DFT results

## RhPt3Zn4 (space group P4/mmm), Mg substituting for Zn, 1 in 16
PET-OMat-S (machine-learned potential) results
energy of substitution: -0.52 eV

## Nb$_2$VS$_6$ (space group #162)
HSE06+D3(BJ) results
N(E) within ~0.4 eV of E$_F$: 0.249 states/eV per atom
spin polarisation of the electronic states near the Fermi level: -17.87 %
largest on-site spin moment: 1.768 μ_B

## Cu3Sn2Bi (space group P63/mmc), Ge substituting for Sn, 1 in 12
HSE06 results
N(E) within ~0.4 eV of E$_F$: 0.349 states/eV per atom

## TiSi$_2$ (titanium disilicide) (space group #153), Cr substitutional on Si ($\mathrm{Cr_{Si}}$), sublattice concentration 1/18
HSE06 results
energy of substitution: 3.06 eV

## PdNiCu4 (space group P4/mmm)
EAM (force field) results
remark: doubtful: it relaxed to a cell whose proportions differ from the given one's by over 8%
lowest optical phonon frequency at Γ (imaginary shown as negative): 72.74 1/cm

## Ag$_3$Sc$_2$AlO$_6$ (space group #12)
PBEsol results
remark: doubtful
directionally averaged hole effective mass (harmonic mean): 2.110 m₀

## In$_2$GeSTe$_2$ (space group #156), (11$\bar{2}$0)-oriented surface, slab thickness = 6.2 Å
PBEsol results
EA: 4.09 eV

## PbSn$_3$Te$_4$ (space group #65)
PBEsol results
ν (Hill average): 0.241
aggregate compressional wave velocity V$_P$: 3.480 km s⁻¹
aggregate shear-wave velocity V$_S$: 2.034 km s⁻¹
θ$_D$ from elastic constants: 212.2 K

## ScAgGe (space group #187), (11$\bar{2}$0)-oriented surface, slab thickness = 10.8 Å
HSE06 results
remark: doubtful: it includes the strain energy of another functional's geometry
surface energy γ: 1.32 J/m^2

## Sr2Pt2In (space group C2/c), (100) surface, 9.9 Å film
r2SCAN results
vacuum work function: 2.76 eV

## Cs$_2$PdSb$_2$ (space group #63), (010)-oriented surface, slab thickness = 7.5 Å
r2SCAN results
ionization energy: 2.39 eV

## LuScNiGa (space group I4/mmm)
PBEsol results
atomic volume: 17.8 Å³/atom